Relaxed structures from a DFT study of La on Hf's site next to interstitial H in HfSiO4 (I41/amd)

They can include metastable forms, forms that only their symmetry keeps from distorting, and reference structures, such as a clean host or a free molecule. Many lattices were held, and may come from another functional. Learned potentials proposed many of the starting structures, and made any amorphous part.

A supercell with the defect (1 H, 29 Hf, 1 La, 120 O and 30 Si atoms, charge -1, net moment 1 μB), relaxed in HSE06:
181
Lattice="9.8718 3.2906 8.9562 3.2906 -9.8718 -8.9562 -3.2906 9.8718 -8.9562" pbc="T T T"
O 0.007 0.423 -16.776
Si 0.001 1.63 -15.688
O 1.204 -1.657 -15.265
O 1.224 1.593 -14.623
Hf 3.288 1.652 -14.185
O 3.283 -0.426 -13.77
O -0.003 3.637 -13.289
Si 3.266 -1.634 -12.683
Hf -0.006 1.605 -12.73
O 2.071 -4.938 -12.269
O 2.079 1.629 -12.294
O 4.502 1.669 -12.269
O 2.055 -1.651 -11.605
O 4.47 -1.631 -11.597
Si 3.288 -4.936 -11.194
Si 3.28 1.653 -11.198
La -0.004 4.929 -11.191
O -0.028 2.613 -10.881
O 6.561 0.434 -10.781
O 6.596 2.855 -10.782
O -0.019 0.271 -10.738
O 3.292 -6.152 -10.119
O 3.287 -3.72 -10.116
O 3.285 0.432 -10.124
O 3.271 2.857 -10.1
Hf 3.312 -8.231 -9.701
Hf 3.267 -1.642 -9.698
Si -0.011 1.511 -9.704
Si 6.578 1.645 -9.702
Hf 3.333 4.955 -9.688
O 1.208 -1.698 -9.275
O 5.343 -1.639 -9.278
O 5.394 4.926 -9.292
H 0.458 3.411 -9.109
O -1.309 4.991 -9.099
O 1.323 5.117 -9.079
O 5.368 -4.928 -8.638
O 1.215 1.531 -8.618
O 5.363 1.644 -8.625
O 7.789 1.651 -8.622
O -1.217 8.27 -8.612
Hf 3.289 -4.936 -8.225
Si 6.565 -1.641 -8.207
Hf 3.292 1.645 -8.212
Si 6.598 4.928 -8.206
Si -0.003 4.944 -8.141
O 3.292 -7.018 -7.8
O 3.288 -2.855 -7.797
O 3.285 -0.428 -7.812
O 3.312 3.721 -7.785
O 3.381 6.172 -7.768
O 6.569 -2.855 -7.129
O 6.581 -0.426 -7.13
O 6.574 3.714 -7.131
O 6.589 6.142 -7.13
O -0.026 6.163 -7.055
O 0.004 3.731 -7.039
Hf 6.584 -4.929 -6.721
Si 3.286 -1.635 -6.723
Hf 0 1.633 -6.708
Hf 6.578 1.644 -6.718
Si 3.302 4.943 -6.712
Hf -0.01 8.23 -6.713
O 2.063 -4.937 -6.362
O 4.513 -4.933 -6.362
O 4.504 1.644 -6.31
O 8.647 1.648 -6.308
O 2.077 1.655 -6.309
O 2.062 8.223 -6.315
O 4.489 8.251 -6.295
O 2.062 -1.6 -5.658
O 4.51 -1.6 -5.657
O 8.646 4.879 -5.669
O 8.646 -1.662 -5.622
O 4.508 4.928 -5.62
O 2.082 4.952 -5.637
Si 3.288 -4.939 -5.292
Hf 6.574 -1.645 -5.223
Si 9.862 1.623 -5.232
Si 3.291 1.658 -5.229
Hf -0.005 4.943 -5.204
Hf 6.579 4.931 -5.225
Si 3.265 8.235 -5.226
O 6.612 -6.145 -4.819
O 6.621 -3.722 -4.822
O 0.004 0.429 -4.817
O 6.581 0.431 -4.814
O 0.008 2.855 -4.792
O 6.57 2.854 -4.816
O -0.013 7.021 -4.79
O 6.533 7.01 -4.825
O 3.287 -3.648 -4.321
O 9.916 -3.729 -4.153
O 9.86 0.403 -4.16
O 3.29 2.879 -4.157
O 3.245 7.017 -4.155
O 3.23 9.453 -4.154
O 3.292 0.45 -4.147
O 9.865 2.828 -4.15
Si 6.697 -4.934 -3.737
Hf 9.866 -1.669 -3.736
Hf 3.285 -1.625 -3.748
Si 0.021 1.638 -3.729
Si 6.577 1.643 -3.734
Hf 3.29 4.955 -3.737
Si 6.457 8.222 -3.739
O 7.794 -1.652 -3.314
O 1.201 -1.635 -3.336
O 5.372 -1.635 -3.331
O 1.213 4.94 -3.315
O 5.36 4.948 -3.31
O 7.778 4.912 -3.347
O 7.931 -4.94 -2.692
O 1.231 1.65 -2.65
O 7.787 1.625 -2.655
O 5.367 1.662 -2.655
O 5.224 8.232 -2.696
O 5.57 -4.928 -2.598
O 7.588 8.218 -2.606
Hf 9.925 -4.949 -2.234
Si 6.577 -1.641 -2.238
Hf 9.857 1.585 -2.247
Hf 3.299 1.695 -2.246
Si 6.584 4.936 -2.241
Hf 3.235 8.236 -2.232
O 3.276 -2.655 -1.878
O 9.876 -2.883 -1.825
O 9.858 -0.468 -1.835
O 3.295 -0.293 -1.783
O 3.299 3.752 -1.835
O 3.278 6.168 -1.827
O 6.564 -0.424 -1.162
O 6.593 3.719 -1.163
O 6.607 -2.843 -1.145
O 6.578 6.141 -1.148
O 6.562 10.31 -1.147
Si 9.864 -1.67 -0.747
Si 3.287 -1.528 -0.74
Hf 6.579 1.646 -0.745
Si 3.294 4.957 -0.749
Hf 6.553 8.228 -0.73
O 11.109 -4.945 -0.322
O 8.641 1.585 -0.32
O 2.08 1.692 -0.323
O 4.515 1.699 -0.323
O 4.48 8.229 -0.334
O 11.082 -1.658 0.318
O 4.499 -1.61 0.342
O 8.656 -1.648 0.34
O 4.505 4.943 0.335
O 8.658 4.888 0.345
Si 3.298 1.668 0.749
Hf 6.584 4.936 0.748
Hf 6.577 11.511 0.743
Hf 6.574 -1.642 0.752
Si 9.86 1.619 0.75
O 6.564 0.433 1.161
O 6.589 2.861 1.161
O 6.538 7.001 1.176
O 6.514 9.45 1.185
O 3.305 0.447 1.821
O 9.871 0.416 1.839
O 9.847 2.839 1.827
O 3.289 2.873 1.836
Hf 9.863 -1.653 2.236
Si 6.577 1.646 2.24
Si 6.564 8.223 2.246
O 7.806 4.937 2.643
O 5.379 4.922 2.657
O 7.79 1.632 3.32
O 5.364 1.658 3.32
O 7.781 8.223 3.325
Hf 9.868 1.634 3.727
Si 6.601 4.927 3.729
O 9.834 -0.438 4.136
O 6.63 3.709 4.8
Hf 6.576 1.644 5.223
O 8.651 1.631 5.638
O 8.688 4.921 6.313
Si 9.869 1.641 6.713
O 9.88 2.859 7.786
